r²SCAN run on As_Si substitutional defect at the Σ5 (310)[001] symmetric tilt GB in NiSi2 (fluorite), solute replacing Si at 1.1 Å from the GB plane, coverage of 1 atom per 0.92 nm² (remark: not checked against measurements) finished: ΔE_seg from a substitutional site in bulk NiSi2 (negative = attractive) = -0.51 eV
r²SCAN run on Cl substituting for Si at the coincidence interface of Si-terminated NiSi2(111) with Ti-terminated TiN(111), 0.88 nm² of interface per solute atom, surface cell ratio 7:12, relative rotation 10.9°, residual TiN strain -2.8% / -2.8% (remark: not checked against measurements; an idealized interface, with no sites tried inside the TiN) finished: minimum segregation energy over all sites, relative to a substitutional site in bulk NiSi2 (negative if bound) = -1.53 eV